Compound; Space group; Method; Bulk elastic modulus [GPa]
Pb3SbTe2; Immm; r2SCAN+rVV10; 45